Al2Nb6O11 (C2/m), non-spin-polarized / r2SCAN+U / formation energy per atom: -2.69 eV atom⁻¹
Ba3Mn2As2Te2 (Pnma) / r2SCAN+rVV10 / formation energy per atom: -1.28 eV atom⁻¹